First-principles data

[DFT-r2SCAN] O9 S2 Zn3 (P2₁/m, no. 11) (remark: has imaginary modes): ε∞ = 2.81, ionic permittivity = 7.09, index of refraction = 1.68, birefringence magnitude = 0.020, sub-bandgap reflectance = 0.064, high-frequency polarizability α∞ = 15.5 Å³ per formula unit
[DFT-r2SCAN] Na2 Pt1 Se2 (Cmc2₁, no. 36): volume per atom = 22.5 Å³ per atom
[DFT-r2SCAN] Sr3AlHO4 (I4/mcm): mean Sr on-site force constant = 122 N/m, mean Al on-site force constant = 454 N/m, mean O on-site force constant = 177 N/m, mean H on-site force constant = 49 N/m
[HSE06 + spin-orbit coupling] C3 K1 N3 O4 (C2/m, no. 12): ni(900 K) = 9.3e+15 cm⁻³
[DFT-r2SCAN] SmCuW2O8 (P-1): Fröhlich coupling constant α for electrons = 4.46, polaron binding energy E_pol (electron) = 248 meV, Fröhlich electron-phonon coupling parameter for holes = 5.17, binding energy of the hole polaron = 294 meV, ⟨ħω_LO⟩ = 52 meV
[DFT-r2SCAN] Mg2ZnRuO6 (R3), at 300 K: Λ_median of heat-carrying phonons = 20 nm, median group velocity of heat-carrying phonons = 3.4 km/s, median relaxation time τ of the heat carriers = 5.3 ps
[HSE06 + spin-orbit coupling] Ca3 F2 Sn1 (Cmcm, no. 63): undoped electrical conductivity over relaxation time along the a axis at 900 K = 0.0022 ×10¹⁸ per Ω m s, σbb/τ at zero doping and T = 900 K = 0.00024 ×10¹⁸ per Ω m s, undoped electrical conductivity over relaxation time along the c axis at 900 K = 0.0055 ×10¹⁸ per Ω m s
[DFT-r2SCAN] ordered Hf₀.₂₅Zr₀.₇₅O₂ (I-42m, no. 121): fixed-lattice dE_VBM/dT at room temperature = 0.52 meV/K, shift of the valence band top due to zero-point vibrations in a fixed cell = 346 meV, valence band edge shift at room temperature (fixed lattice) = 437 meV